Calculated properties

Calculations on CoNi3B2 in Fmm2, #42 with SevenNet-0 (machine-learned potential) yield a formation energy of -0.30 eV/atom.

With r²SCAN+rVV10, we obtain for Y3Sc7 in C2/m a formation energy of 0.08 eV/atom.

With PBEsol, we obtain for Zr2PdAl in P4/mmm, #123 a formation energy of -0.56 eV/atom.

With LDA, we obtain for Cs2NiCl5 in I4mm, #107 (remark: doubtful: it includes the strain energy of another functional's geometry) a formation energy of -1.47 eV/atom.